{"formula": "TiVGaC", "sg": "P63mc", "xc": "r2SCAN meta-GGA", "net moment [μB/atom]": 0.00}
{"formula": "Ca2ScSbO6", "sg": "P21/c", "xc": "HSE06 hybrid DFT", "calculated least direct gap [eV]": 6.03}